DFT results

crystal	symmetry	system	method	remark	result
alpha-cristobalite SiO2 (101) surface, single silanol coverage 4.9 /nm²	-	reaction O-TaCl4* + SiH4 → O-TaHCl3* + SiH3Cl (ligand swap with a co-reactant; following O-H* + TaCl5 → O-TaCl4* + HCl; the grafted Ta is bonded to one O and one OH of the surface), 1.63 nm² simulation cell	transition-state theory on ωB97M-V//r²SCAN+rVV10	not checked against measurements	base-10 logarithm of the rate constant (s⁻¹) at 300 °C, with the adsorbed state as the initial state 2.0; base-10 logarithm of the rate constant (s⁻¹) at 400 °C, with the adsorbed state as the initial state 3.5
second intermediate in the aqueous cleavage of the Sn-O bond of Sn(OH)3-OGa(OH)2(H2O) (a cluster model of an oxide of In, Ga, Zn or Sn, such as IGZO or ITO) by oxalic acid	-	3 further explicit waters, etchant at 1 mol/L, a path on which the metal first binds the new group; at this point: with the bond whole and a new group other than water on the metal	ωB97M-V/SMD//B3LYP-D4	-	Wiberg bond order (WBO) of the tin–oxygen bond to the leaving group 0.42; intrinsic atomic orbital partial charge on the central tin atom 1.98 e; IAO charge q(O) of the leaving atom -0.84 e
O at a subsurface interstitial site of Al-terminated RuAl(100)	-	O: 1.4 at./nm², strongest-binding site ≤ 2.15 Å deep	rev-vdW-DF2	-	lowest of the three O normal-mode frequencies in a rigid host 411 cm^-1; ν_mid(O) (middle of 3 modes, fixed host) 414 cm^-1; ν_max(O) (highest of 3 modes, fixed host) 525 cm^-1
reaction MoHCp(CO)3* + O* → MoH(cyclo[CCHCHCHCH])(CO)3* + OH* on Mo(110)	-	-	rev-vdW-DF2	this method puts whole depositions too far uphill	ΔE_r (each adsorbed species calculated separately) 1.08 eV
gaseous Ru(OH)2	-	name: dihydroxoruthenium	ωB97X-D3(BJ)	-	Ru–O interatomic distance (central atom to ligand) 1.905 angstrom; bond angle ∠(O–Ru–O) 179 degrees
wet-etch step in which aqueous H2PO4⁻ breaks the Al-O bond of the Al2O3 cluster model Al(OH)2(H2O)-OAl(OH)2(H2O)	-	microsolvated by 3 extra waters, 1 mol/L etchant, metal binds the entering ligand first	r²SCAN-D4/SMD//B3LYP-D4	this method missed its lab check; includes the metal's uptake of water; the metal may hold too few waters; forms with a further bridge, which can be much lower, were left out	Gibbs free energy of the reactant complex relative to the separated reactants at 25 °C -27.3 kJ mol⁻¹; free energy of the Al–O bond-forming transition state TS1 relative to the isolated reactants at 25 °C -12.2 kJ mol⁻¹; relative Gibbs energy ΔG of the intermediate (bond uncleaved, incoming non-water group bound to the metal, 25 °C, separated reactants as zero) -57.8 kJ mol⁻¹; G_rel(TS2) at 25 °C (Al–O bond rupture, isolated reactants = 0) -19.3 kJ mol⁻¹; ΔG of the product complex vs. separated reactants (25 °C) -47.3 kJ mol⁻¹
reaction SiH3Cl* → SiH2Cl* + H* on Si-terminated CoSi2(111) precovered with 5.4 SiCl per nm²	-	periodic surface cell of 1.12 square nanometres	rev-vdW-DF2	this method missed its lab check on clean surfaces' barriers; any barrier to entering the layer is left out; DFT didn't follow the whole path	transition-state energy relative to the gas-phase reactant 0.25 eV
Cu2O	Pn-3m	Cl on O's site next to interstitial H, in its lowest form at each charge	HSEsol	the supercell may bias an open shell's anisotropy; not checked against measurements	lowest eigenvalue of the elastic dipole tensor in charge state -1, with the Fermi level at the VBM (positive for lattice expansion) -5.2 eV; intermediate principal value of the force dipole tensor (elastic dipole, positive for dilation of the crystal) in the -1 charge state, E_F at the valence band top -1.6 eV; largest principal value of the elastic dipole tensor in charge state -1 with the Fermi level at the VBM (positive for lattice expansion) 3.2 eV
TS2 for cleavage of the B–O bond of the B2O3 model cluster B(OH)2-OB(OH)2 by H3PO4 in water	-	3 further explicit waters, etchant at 1 mol/L, associative path; at this point: H transfer	B3LYP-D4/C-PCM	-	B–O distance to the leaving group 1.565 angstrom; abs(ν_imag) 572 cm^-1
gaseous Al(hfac)	-	name: (hexafluoroacetylacetonato)aluminium	ωB97M-V without VV10//ωB97X-D3(BJ)	not checked against measurements	average static electronic dipole polarizability 16.7 Å3
Pmmn Cu3Al(100) with 7.6 O atoms per nm², deposited at random and annealed	-	mean of 2 samples, 92 Å² surface cell, with the a axis shorter than b	r2SCAN meta-GGA	-	mean Al-O nearest-neighbour distance for bonds between added atoms and the substrate 1.73 angstrom; mean Cu-O nearest-neighbour distance for bonds between added atoms and the substrate 1.94 angstrom
W2As3	C2/m	r2SCAN structure, axes b < c < a	r2SCAN meta-GGA	-	Fermi velocity averaged over the Fermi surface 3.60 ×10⁵ m/s
hexagonal GaN	-	antimony-on-nitrogen substitution, charge +2, spin 1, about C1 symmetry, nucleus: Ga with 3 N at 1.91 Å and 1 Sb at 2.55 Å, 2.55 Å from the atom with the most spin	PBEsol on HSE06 geometries	the ground state is unsure; the isotropic part lacks core polarization	⁶⁹Ga isotropic hyperfine coupling -42.9 MHz; ⁶⁹Ga anisotropic hyperfine parameter b (A∥ = a + 2b) 11.9 MHz
aqueous-phase conversion of [In(H2O)6]³⁺ to [In(C7H5O3)(OH)(H2O)4]⁺ by uptake of C7H4O3²⁻ and loss of H2O	-	ligand, in any protonation state: salicylate	LC-ωPBE-D3(BJ)/SMD//B3LYP-D4 with no outer waters	the same calculation in ωB97M-V/SMD missed its lab check; the method's mean absolute error on like measurements is 8.8 log units	binding constant expressed as log10 K at 25 °C 29.6
monoclinic HfO2	P21/c	yttrium-on-hafnium substitution complexed with a carbon-on-oxygen substitution, charge +3, at a 3-fold site of O, C1 symmetry, local vibrational mode: the 2nd highest of 2	PBEsol at r²SCAN's lattice	its lab check passed, but had no case like this	harmonic wavenumber 1266 cm^-1
A15 Nb3Ir	-	r²SCAN geometry	HSE06 + Boltzmann transport with a constant mean free path	not checked against measurements	transverse orbital magnetoresistance ratio averaged over three axes for field times mean free path of 100 T nm 1.3 %; transverse orbital magnetoresistance ratio averaged over three axes for field times mean free path of 1000 T nm 36 %; longitudinal orbital MR ratio [ρ(B) − ρ(0)]/ρ(0) at Bℓ = 100 T nm, three-axis mean 0.37 %; longitudinal orbital MR ratio [ρ(B) − ρ(0)]/ρ(0) at Bℓ = 1000 T nm, three-axis mean 3.9 %